Li2AgInCl6 (R3, no. 146), neutral interstitial indium, supercell size: 30 atoms, reference: pure elements
functional: rev-vdW-DF2
remark: doubtful: it includes the strain energy of another functional's geometry
formation energy E_f: 1.2 eV